{"formula": "CsInWO4Br2", "sg": "C2/m", "case": "temperature: 300", "xc": "Boltzmann equation in PET-MAD, on a structure that the potential relaxed and DFT didn't", "mean width of the phonons, as a share of their frequency, at 300 K by the Boltzmann equation in a learned potential [%]": 10.72}
{"formula": "Cu2MnS2", "sg": "C2", "case": "temperature: 300", "xc": "Boltzmann equation in PET-OMat, on a structure that the potential relaxed and DFT didn't", "mean width of the phonons, as a share of their frequency, at 300 K by the Boltzmann equation in a learned potential [%]": 6.33, "share of the lattice thermal conductivity that is tunnelling between modes at 300 K by the Boltzmann equation in a learned potential [%]": 21.16, "share of the heat-carrying phonons' scattering that is by four-phonon collisions at 300 K by the Boltzmann equation in a learned potential [%]": 16.5, "free path beyond which half of the heat is carried at 300 K by the Boltzmann equation in a learned potential [nm]": 18.8}
{"formula": "Ba3Dy2Cd2As2O5", "sg": "No. 136", "case": "temperature: 300", "xc": "Boltzmann equation in PET-OMat, on a structure that the potential relaxed and DFT didn't", "mean width of the phonons, as a share of their frequency, at 300 K by the Boltzmann equation in a learned potential [%]": 9.50}
{"formula": "Tl2GeTe3", "sg": "No. 14", "case": "temperature: 300", "xc": "Boltzmann equation in PET-MAD, on a structure that the potential relaxed and DFT didn't", "mean width of the phonons, as a share of their frequency, at 300 K by the Boltzmann equation in a learned potential [%]": 9.15}